First-principles data

[r²SCAN] NiCu in R-3m (remark: the magnetic order is undecided): site magnetic moment (max.) = 0.70 Bohr magnetons, net magnetization = 0.00 T, modulus of the electron spin polarization P(EF) = 0.00 %, energetic preference for ferromagnetism over the lowest-lying alternative ordering = 0.0 meV per magnetic atom
[r²SCAN] ordered Hf₀.₅Zr₀.₅O₂(102) surface in P2₁, monoclinic: specific surface energy = 1.50 J m-2
[r²SCAN] TiNi₂Te₂ in Pnma, orthorhombic: net magnetization = 0.00 μB per atom
[r²SCAN] Sn₃Zr₂Hf₄N₄ in P3m1, trigonal: shear elastic modulus = 101 GPa, Young modulus = 250 GPa
[r²SCAN] Ru₂FePa in I4/mmm, tetragonal: shear elastic modulus = 34 GPa, Young modulus = 95 GPa
[r²SCAN] Au₂Mn₂OS₃ in P-6m2, hexagonal: D_calc = 7.24 g/cm^3, decomposition energy (negative if stable) = 127 meV per atom, cohesive energy Ec = 3.86 eV/atom, Fermi-level density of states = 0.28 per eV per atom
[r²SCAN] Al₉Co₂Sr(10-11) surface in P6/mmm, hexagonal, spin-restricted: E_vac − EF = 3.71 eV
[r2SCAN+rVV10] VTlO₃(120) surface in Pbcm, orthorhombic: E_vac − E_VBM = 7.34 eV
[HSE] MgPbO₃ in R3c, rhombohedral: theoretical band gap Eg = 2.07 eV
[r²SCAN] Ba2IrO4 in I4/mmm: cell volume per atom = 15.4 Å3/atom
[r²SCAN] OsWB₄ in Pmmn, orthorhombic: net magnetization = 0.00 μB per atom
[r2SCAN+rVV10] ordered Mg₀.₅Cd₀.₅BeTe₂ in Pc, monoclinic: cell volume per atom = 27.6 Å3/atom